We ran r²SCAN+U+rVV10 on CrWCl6 [Pmma] and found that its largest atomic moment is 2.71 μB, its magnetisation is 0.00 T and its lead of parallel spins over the best other order is -197 meV per magnetic atom.
When barium monoferrite (BaFe2S4) [I4/m] is calculated with r²SCAN linear response, the magnon bandwidth by linear response is 262 meV, the Curie-Weiss temperature by linear response is -2500 K, the magnon speed by linear response is 111.0 km/s and the mean-field Néel temperature by linear response is 2170 K.
When PdPO4 [C2/c] is calculated with r²SCAN, the energy of formation is -1.50 eV/atom.
When ScCu3Ba4O8 [I4/mmm] is calculated with r²SCANh, the largest atomic moment is 0.61 μB and the magnetisation is 0.00 T.
We ran HSE on SrICl [P-62m] and found that its calculated least direct gap is 4.82 eV.
When ScCo4P2 [P42/mnm] is calculated with GGA-PBEsol, the energy of formation is -0.87 eV/atom.
We ran r²SCAN+U on Ni15O16 [Cmmm] and found that its volume is 9.3 Å³/atom.
We ran r²SCAN+rVV10 on TaCsS3 [Cmc2_1] and found that its energy of formation is -1.37 eV/atom.
When PaPb2O4I [P4/mmm] is calculated with r²SCAN+rVV10, the density is 9.30 g/cm³ and the cohesive energy is 5.64 eV/atom.
When CsNaZrS3 [Cmcm] is calculated with r²SCAN+rVV10, the density is 3.34 g/cm³, the energy above competing phases is 37 meV/atom and the cohesive energy is 4.57 eV/atom.
When GaZnPt [F-43m] is calculated with r²SCAN, the energy of formation is -0.54 eV/atom.
When MnLaAsSe [P4/nmm] is calculated with r²SCAN, the density is 5.20 g/cm³, the cohesive energy is 4.51 eV/atom and the states at Fermi level is 0.292 per eV per atom.